Calculated properties

* melt-quenched amorphous Si<sub>24.4</sub>Mg<sub>7.1</sub>Al<sub>4.7</sub>Sr<sub>3.1</sub>O<sub>49.7</sub>N<sub>10.9</sub>: r2SCAN+rVV10 (remark: a learned potential made the glass) density (d) 2.850 g/cm^3, elastic modulus 99.8 GPa, average cation coordination 4.34, mean nearest-neighbour bond distance 1.860 Å, ΔE<sub>f</sub> -2.67 eV/atom
* melt-quenched amorphous La<sub>27.2</sub>Hf<sub>8.8</sub>Al<sub>2.3</sub>O<sub>61.8</sub>: r2SCAN+rVV10 (remark: a learned potential made the glass) density (d) 6.745 g/cm^3, elastic modulus 89.9 GPa, average cation coordination 6.34, mean nearest-neighbour bond distance 2.362 Å, ΔE<sub>f</sub> -3.69 eV/atom
* melt-quenched amorphous Sn<sub>19.2</sub>In<sub>6.6</sub>Si<sub>6.3</sub>Al<sub>2.8</sub>O<sub>65.1</sub>: r2SCAN+rVV10 (remark: a learned potential made the glass) density (d) 5.737 g/cm^3, elastic modulus 105 GPa, average cation coordination 5.44, mean nearest-neighbour bond distance 2.012 Å, ΔE<sub>f</sub> -2.06 eV/atom
* melt-quenched amorphous GeSiTeSe (atomic ratio Ge:Si:Te:Se = 5:6:10:79): r2SCAN+rVV10 (remark: a learned potential made the glass) density (d) 4.243 g/cm^3, elastic modulus 14.1 GPa, mean coordination number ⟨r⟩ 2.23, mean nearest-neighbour bond distance 2.392 Å, ΔE<sub>f</sub> -0.0366 eV/atom
* melt-quenched amorphous Hf<sub>17.7</sub>Si<sub>9.6</sub>La<sub>4.8</sub>Ti<sub>2</sub>O<sub>65.9</sub>: r2SCAN+rVV10 (remark: a learned potential made the glass) density (d) 6.748 g/cm^3, elastic modulus 116 GPa, average cation coordination 5.79, mean nearest-neighbour bond distance 2.076 Å, ΔE<sub>f</sub> -3.49 eV/atom
* melt-quenched amorphous GeAsTe (atomic ratio Ge:As:Te = 22:43:35): r2SCAN+rVV10 (remark: a learned potential made the glass) density (d) 5.251 g/cm^3, elastic modulus 26.4 GPa, mean coordination number ⟨r⟩ 2.87, mean nearest-neighbour bond distance 2.574 Å, ΔE<sub>f</sub> 0.0849 eV/atom
* melt-quenched amorphous Sn<sub>11.4</sub>In<sub>11</sub>Al<sub>9.8</sub>Zn<sub>7</sub>O<sub>60.9</sub>: r2SCAN+rVV10 (remark: a learned potential made the glass) density (d) 5.808 g/cm^3, elastic modulus 121 GPa, average cation coordination 5.16, mean nearest-neighbour bond distance 2.024 Å, ΔE<sub>f</sub> -2.09 eV/atom
* melt-quenched amorphous Al<sub>20.6</sub>Hf<sub>16.2</sub>O<sub>63.2</sub>: r2SCAN+rVV10 (remark: a learned potential made the glass) density (d) 6.505 g/cm^3, elastic modulus 154 GPa, average cation coordination 5.44, mean nearest-neighbour bond distance 1.964 Å, ΔE<sub>f</sub> -3.47 eV/atom